Simulation summary

* 4H-SiC [P63mc], Cl on C's site next to a vacancy of C, 4H polytype, charge +2, spin 1/2, on the quasi-cubic site of C and the quasi-cubic site of C, about C1 symmetry, nucleus: Si with 3 C at 1.87 to 1.90 Å and 1 Si at 2.65 Å, with the most spin: r2SCAN on HSE06 geometries (remark: the isotropic part lacks core polarization) isotropic ²⁹Si hyperfine coupling a -262 MHz, axial ²⁹Si hyperfine coupling b (A∥ = a + 2b) -31.7 MHz
* diamond cubic Si, Be at a substitutional site (Be_Si), charge -1, spin 1/2, about C3v symmetry, nucleus: Si with 4 Si at 2.36 Å, 7.6 Å from the atom with the most spin, mean of 3 alike: r2SCAN on HSE06 geometries (remark: probably depends on the cell's size; the isotropic part lacks core polarization) isotropic ²⁹Si hyperfine coupling a -3.03 MHz, axial ²⁹Si hyperfine coupling b (A∥ = a + 2b) -1.33 MHz
* β-Si3N4 [P63/m], substitutional Cr on the Si site (Cr_Si), charge -2, spin 2, about Cs symmetry, nucleus: Si with 4 N at 1.66 to 1.75 Å, 3.11 Å from the atom with the most spin, mean of 2 alike: HSE06 (remark: the isotropic part lacks core polarization) isotropic ²⁹Si hyperfine coupling a -8.37 MHz, axial ²⁹Si hyperfine coupling b (A∥ = a + 2b) -0.63 MHz